r²SCAN predicts that Y3IrAl3Sn2 intermetallic (P-62m, hexagonal) has an absorption cross section per unit volume of a small sphere in water from 400 to 700 nm of 10 μm²/μm³ and an absorption cross section per unit volume of a small sphere in water from 700 to 1350 nm of 3.3 μm²/μm³. r²SCAN+rVV10 predicts that the cesium erbium neptunium selenide Cs2Er2NpSe6 (C2/m, monoclinic) has a heat of formation of -1.9 eV atom⁻¹. r²SCAN+rVV10 gives Na2RaCl4 (Cmcm) a CBM effective mass of 0.63 m₀. r²SCAN gives the lithium copper hafnium selenide Li3CuHf2Se6 (C2/m, monoclinic) a heat of formation of -1.3 eV atom⁻¹. r²SCAN gives La8Ge5S (I-4, tetragonal) a hydrostatic bulk modulus of 53.4 GPa. r²SCAN predicts that SrPt2Ga4 intermetallic (Pnma, orthorhombic) has an unscreened plasma frequency of 4.14 eV, a r.m.s. Fermi speed of 5.74 ×10⁵ m/s, a resistivity–mean free path product (ρλ) of 17.3 ×10⁻¹⁶ Ω m², a minimum plasma frequency of 2.52 eV, a largest principal plasma frequency of 5.77 eV and a product of resistivity and electron mean free path along the most favourable axis of 9.43 ×10⁻¹⁶ Ω m². r²SCAN gives the palladium aluminum sulfide Pd8Al2S (C2/m, monoclinic) an unscreened Drude plasma frequency ħω_p of 3.57 eV, a lowest principal unscreened plasma frequency of 2.72 eV, a ħω of the lowest plasmon of 16.30 eV, a plasmonic quality factor −ε1/ε2 at 633 nm of 0.02, a solar absorptance αs (opaque) of 43 % and a daylight transmission at 10 nm thickness of 26 %. r²SCAN gives BaPdGa4 intermetallic (Pmma, orthorhombic) a zz component of the Ba electric-field-gradient tensor in its principal axis system of -5.56 ×10²¹ V/m², a (Vxx − Vyy)/Vzz at the Ba site of 0.47, a magnitude of the Ba quadrupole coupling constant of 31.7 MHz, a highest ν_NQR(Ba) of 16.4 MHz, a zz component of the Pd electric-field-gradient tensor in its principal axis system of 1.94 ×10²¹ V/m² and a (Vxx − Vyy)/Vzz at the Pd site of 0.25. r²SCAN+rVV10 gives C13H12S2 (P21212) an electron effective mass along [010] of 3.3 m₀, an electron effective mass me* along the a direction of 4.1 m₀ and an effective electron mass in the c direction of 8.4 m₀. r²SCAN gives the lanthanum magnesium tin oxide La2MgSnO6 (R-3, rhombohedral) a hydrostatic bulk modulus of 149 GPa. r²SCAN predicts that Ca8AgGa2 (C2/m) has an Ag 4d electron count per atom (filled states) of 9.9, a centroid of the occupied Ag 4d PDOS (EF = 0) of -4.78 eV, a Ga 4s electron count per atom (filled states) of 1.7, a centroid of the occupied Ga 4s PDOS (EF = 0) of -5.69 eV, a Ga 4p electron count per atom (filled states) of 3.9 and a centroid of the occupied Ga 4p PDOS (EF = 0) of -1.08 eV. r²SCAN gives the magnesium gallium antimonide Mg14GaSb (Amm2, orthorhombic) a Ga 4s electron count per atom (filled states) of 1.8, a centroid of the occupied Ga 4s PDOS (EF = 0) of -5.82 eV, a Ga 4p electron count per atom (filled states) of 3.1, a centroid of the occupied Ga 4p PDOS (EF = 0) of -2.91 eV, a Sb 5s electron count per atom (filled states) of 1.9 and a centroid of the occupied Sb 5s PDOS (EF = 0) of -9.74 eV. r²SCAN+rVV10 gives C10H6Cu3N16O4 (P21/c, monoclinic) an n-type DOS effective mass of 15 m₀, a conduction-band effective DOS at 300 K of 1.5e+21 cm^-3, an energy of the next same-spin conduction band above the lowest conduction band of 0.00 eV, an effective mass of holes of 21 m₀, a hole DOS mass mdh of 13 m₀ and a VB effective density of states at 300 K of 1.2e+21 cm^-3. r²SCAN predicts that BaCaAg2 (P4/mmm) has a magnitude of the Ca quadrupole coupling constant of 2.66 MHz, a highest ν_NQR(Ca) of 0.569 MHz, a zz component of the Ag electric-field-gradient tensor in its principal axis system of -1.68 ×10²¹ V/m² and a (Vxx − Vyy)/Vzz at the Ag site of 0.00. r²SCAN gives RbNpGeO5 (C2/c, monoclinic) a CBM effective mass of 6.60 m₀. HSE predicts that CaCm2S4 (I-42d) has a calculated E_gap of 2.9 eV. r²SCAN+rVV10 predicts that the lead tin bromide Pb3SnBr8 (R-3m, rhombohedral) has an E_above_hull of 43 meV per atom, a cohesive energy of the solid of 3.01 eV atom⁻¹, a calculated density of 5.48 g/cm3 and an energy of formation including the spin-orbit interaction of -0.882 eV atom⁻¹. r²SCAN predicts that Y3MgCo (P-1) has an Y 4d electron count per atom (filled states) of 2.2, a centroid of the occupied Y 4d PDOS (EF = 0) of -1.32 eV, a Co 3d electron count per atom (filled states) of 7.9 and a centroid of the occupied Co 3d PDOS (EF = 0) of -2.08 eV. r²SCAN+rVV10 gives La5Se6 (C2/m) a real part of the dielectric constant at a wavelength of 633 nm of 3.2 and an imaginary part of the relative permittivity at 633 nm of 1.8. HSE gives AgAsOF4 (P21/c, monoclinic) a calculated smallest direct band-gap energy Eg,dir of 3.66 eV and a calculated Eg^SOC of 3.60 eV. r²SCAN predicts that LuCm(PO4)2 (I-4m2) has a heat of formation of -3.2 eV atom⁻¹. r²SCAN predicts that Ba6Bi2AsP (P21/c, monoclinic) has a r2SCAN Eg w/o SOC of 1.00 eV. r²SCAN shifted to the HSE06 gap predicts that Pb2TeO5 (C2/c, monoclinic) has a direct absorption onset at α = 1 μm⁻¹ of 3.66 eV, a calculated absorption onset energy minus bandgap of 0.29 eV, a direct absorption onset at α = 10 μm⁻¹ of 3.87 eV, a direct-transition absorption coefficient α(589 nm) of 0.00 per μm and a photovoltaic efficiency limit of a 0.5 μm film from direct optical transitions of 0.6 %. r²SCAN predicts that Y3NiPt2In3 (P-62m) has a zz component of the Y electric-field-gradient tensor in its principal axis system of 4.33 ×10²¹ V/m², a (Vxx − Vyy)/Vzz at the Y site of 0.21, a zz component of the Ni electric-field-gradient tensor in its principal axis system of 3.61 ×10²¹ V/m², a (Vxx − Vyy)/Vzz at the Ni site of 0.00, a magnitude of the Ni quadrupole coupling constant of 14.1 MHz and a highest ν_NQR(Ni) of 7.07 MHz.